Calculated properties

hexagonal close-packed argon, at 2 GPa by PBE0-1/3 → calculated band gap 12.16 eV; vs expt.: Ar (solid) at ambient pressure: band gap 14.2 eV (direct)
Ag3TiF7 (space group R3m) by evGW@r²SCAN → calculated band gap 4.68 eV